Computed values

Q: What does GGA-PBEsol give for Y2Pt2Bi (space group P4/mbm)?
A: The bulk elastic modulus is 103 GPa.

Task: estimate the HSE result for the (11-20) surface of Zn4S3Te (space group R3m) (7.8 Å film).
Answer: calculated direct band gap 2.819 eV

Task: estimate the LDA (VWN) result for a (100) slab of Ag₅Sn (space group Cmmm) (8.4 Å film).
Answer: density of states within about 0.2 eV of the Fermi energy 0.291 states/eV per atom

Task: estimate the PET-OMAD-S (machine-learned potential) result for Va_Si⁰ in BaMg₄Ge₂Si (space group P4/mmm) (32-atom cell, from the pure elements).
Answer: E_f 1.71 eV

Task: estimate the GGA-PBEsol result for a (100) slab of MgZn₄S₄Se (space group Imm2) (3.9 Å film).
Answer: E_vac − E_CBM 3.31 eV

Q: What does r²SCAN give for a (010) slab of Au₂Ag₆Sb (space group Immm) (13.0 Å film)?
A: The density of states within about 0.2 eV of the Fermi energy is 0.309 states/eV per atom.

Q: What does r²SCAN give for Te substituting for Sb in InAl3As2Sb2 (space group P-4m2) (1 in 8)?
A: The lattice parameter a is 4.280 Å, the lattice parameter c is 12.06 Å, the average nearest-neighbor distance at the 4-coordinate dopant site is 2.749 Å and the ΔV/V (per-atom volumes) is 0.627 %.

Q: What does SOGGA give for Bᵢ⁰ in MoV₃Se₈ (space group Pm) (24-atom cell, from the pure elements) (remark: doubtful: it includes the strain energy of another functional's geometry)?
A: The E_f is 0.52 eV.

Q: What does HISS give for Lu substituting for Ba in BaZrSiO5 (space group C2/c) (1 in 4)?
A: The calculated largest energy gap near the Fermi level is 5.683 eV, the calculated energy gap between occupied and unoccupied states is 0.105 eV, the total magnetic moment per cell is 1 μ_B and the largest on-site spin moment is 0.186 μ_B.

Q: What does optPBE-vdW give for Ta_Ti in L12 titanium trialuminide (space group Pm3̄m) (1 in 8) (remark: doubtful)?
A: The ΔE_sub is 0.88 eV.

Task: estimate the GGA-PBEsol result for Lu substituting for La in LaPtAuAl5 (space group Imm2) (1 in 4).
Answer: density of states within about 0.4 eV of the Fermi energy 0.325 states/eV per atom

Task: estimate the r²SCAN result for Ti_Ru (site 1 of 3) in tetragonal Ru₂Ge₃ (1 in 16).
Answer: ΔE_sub 1.32 eV

Task: estimate the mBEEF result for TaNb₃Zn₄ (space group I4mm).
Answer: density of states within about 0.4 eV of the Fermi energy 0.789 states/eV per atom and mixing energy relative to TaZn and NbZn in the P4/nmm structure -0.125 meV atom⁻¹

Q: What does rev-vdW-DF2 give for P_S (next to 3 Hf) in HfTaS₂Se₂ (space group P3m1) (1 in 8)?
A: The density of states within about 0.4 eV of the Fermi energy is 0.373 states/eV per atom.

Task: estimate the HSE06+D3 result for an atomically thin sheet of Mg₂Ga₂S₅ (space group P3̄m1) (1 layer).
Answer: E_vac − E_CBM 3.51 eV

Task: estimate the HSE result for LuAlLa6O2 (space group Pmma).
Answer: calculated band-gap energy 0.00 eV

Q: What does r²SCAN give for Mg_Ti in ZrTiSe₄ (space group P2/m) (1 in 4)?
A: The density of states within about 0.4 eV of the Fermi energy is 0.314 states/eV per atom.

Q: What does HSE give for Rb_Sr⁰ in Rb₂SrCaAs₂ (space group P4̄m2) (24-atom cell)?
A: The calculated largest energy gap near the Fermi level is 1.221 eV, the calculated energy gap between occupied and unoccupied states is 0.000 eV, the total magnetic moment per cell is 1 μ_B and the largest on-site spin moment is 0.106 μ_B.

Q: What does r²SCAN-L give for a (101̄0) thin film of Sc₃RuPt₂ (about 12 Å thick ({211} on the underlying cubic axes), with Cu for the outermost Pt) (remark: doubtful)?
A: The density of states within about 0.2 eV of the Fermi energy is 0.538 states/eV per atom.

Task: estimate the GGA-PBEsol result for Cd_Ga in GeGa₂O₄ (space group Ama2) (1 in 12).
Answer: total magnetic moment per cell 1 μ_B and largest on-site spin moment 0.176 μ_B

Task: estimate the MS-B86bl result for Sb_Se (site 5 of 7) in TiPt₄S₃Se₇ (space group Cm) (7.14% Sb).
Answer: density of states within about 0.4 eV of the Fermi energy 0.173 states/eV per atom

Task: estimate the LAK result for CZSiS (space group Fmm2).
Answer: calculated band-gap energy 1.97 eV
When Cu2ZnSiS4 (α, orthorhombic) is measured, the band gap is 3.04 eV.

Q: What does SevenNet-0 (machine-learned potential) give for Mn substituting for Fe in FeRhPdZn (space group F-43m) (1 in 8)?
A: The ΔE_sub is -0.25 eV.

Task: estimate the HSE result for Se_Pb⁰ (site 2 of 2) in Pb₃SSe₂ (space group C2/c) (36-atom cell).
Answer: calculated largest energy gap near the Fermi level 0.778 eV and calculated energy gap between occupied and unoccupied states 0.778 eV